First-principles data

## low-cristobalite SiO₂(101) with 4.9 single silanol groups per square nanometre, reaction O-H* + Mn(EtCp)2 → O-Mn(EtCp)* + EtCpH (first ligand exchange), 1.63 nm² cell
RPBE//r²SCAN+rVV10 results
remark: not checked against measurements
desorption energy E_des (gaseous product): -0.31 eV

## Cl-covered Si(001)-2×1, reaction Si2H6(g) + Cl* → SiH3* + SiH3Cl(g) (exchange with a surface group; the two bonds swap partners) at a surface Si atom, 2.36 nm² cell
r²SCAN+rVV10 results
remark: not checked against measurements; includes a rearrangement after desorption
desorption energy E_des (gaseous product): -0.12 eV

## Al(111) bearing 3.6 terrace I per nm², etch step *AlI2 + *I → AlI3(g) (the Al is an adatom, and takes I from the terrace), 1.10 nm² cell
rev-vdW-DF2//r²SCAN+rVV10 results
remark: not checked against measurements
desorption energy of the product molecule: 1.87 eV

## a-Si₃N₄ (4.3 F nm⁻², 4.3 NH nm⁻²), etch step (*N)2SiF2 + HF(g) + HF(g) → (*N)SiF3 + *NH + HF(g) (HF breaking the Si-N back bond, with a second HF as the proton's relay; once the site has reacted with 1 HF), at the Si that starts bonded to F at 1.58, F at 1.58, N at 1.72 and N at 1.74 Å, whose 1.72 Å bond breaks, 1.16 nm² cell
rev-vdW-DF2//r²SCAN+rVV10 results
remark: not checked against measurements; a better way to the gas may need less; its edge-sharing tetrahedra may be unusually reactive; one patch of a glass that a learned potential made; one site of one small amorphous model; the surface is metastable, as it has a lower form
desorption energy E_des of the volatile product: 0.73 eV

## Re(0001) with 3.8 F per nm² on its terrace, etch step *ReF3 + *F → ReF4(g) (the Re is an adatom, and takes F from the terrace), 1.05 nm² cell
r²SCAN+rVV10 results
remark: not checked against measurements; the open-shell product is less sure; the path was followed in a higher electronic state
desorption energy of the product molecule: 4.07 eV

## Pt(111) bearing 3.7 terrace F per nm², etch step *PtF + *F → PtF2(g) (the Pt is an adatom, and takes F from the terrace), 1.07 nm² cell
r²SCAN+rVV10 results
remark: not checked against measurements; its electronic state is in doubt; the open-shell product is less sure; the product is barely a minimum
desorption energy of the product molecule: 2.39 eV

## hydroxylated monoclinic HfO2(-111), with 2.3 terminal OH and 2.3 bridging OH per nm², reaction O-H* + WF6 → O-WF5* + HF (first ligand exchange), 1.31 nm² cell
RPBE//r²SCAN+rVV10 results
remark: not checked against measurements; includes a rearrangement after desorption; other bonds change too
desorption energy E_des (gaseous product): -0.50 eV

## Mo(110) bearing 0.9 terrace O per nm², etch step *MoO + *O → MoO2(g) (the Mo is an adatom, and takes O from the terrace), 1.12 nm² cell
RPBE//r²SCAN+rVV10 results
remark: not checked against measurements; other bonds change too; the open-shell product is less sure
E_des of the product from its lowest-energy adsorbed state found: 4.78 eV

## bare rutile TiO2(110), etch step *Ti + *OH + HCl(g) → *Ti-Cl + H2O(g) (HCl turning OH into H2O; once the site has reacted with 1 HCl), 1.15 nm² cell
r²SCAN+rVV10 results
remark: not checked against measurements; a better way to the gas may need less; sensitive to the slab's thickness
desorption energy of the product molecule: 1.94 eV

## Ru(0001) bearing 1.0 terrace F per nm², etch step *RuF4 + *F → RuF5(g) (the Ru is an adatom, and takes F from the terrace), 1.01 nm² cell
rev-vdW-DF2//r²SCAN+rVV10 results
remark: not checked against measurements; other bonds change too; the open-shell product is less sure
desorption energy of the product molecule: 4.65 eV
E_des of the product from its lowest-energy adsorbed state found: 4.36 eV

## H-Ge(100) surface (2×1, 1 H on each dimer atom), etch step (*Ge)GeF3 + HCl(g) → *GeH + GeClF3(g) (HCl breaking the last Ge-Ge back bond; once the site has reacted with 2 HF), 1.28 nm² cell
rev-vdW-DF2//r²SCAN+rVV10 results
remark: not checked against measurements; a better way to the gas may need less; may include the relief of strain in an etched pit; other bonds change too
desorption energy E_des of the volatile product: 0.37 eV

## GaN(10-10), with one F on each top Ga and one H on each top N, etch step *GaF + *N + HF(g) + H2O(g) → *GaF-F + *N-H + H2O(g) (HF splitting its H-F bond over GaF and N, with H2O as the proton's relay), 0.99 nm² cell
ωB97M-V//r²SCAN+rVV10 results
remark: not checked against measurements; includes a rearrangement after desorption
desorption energy of the product molecule: -0.67 eV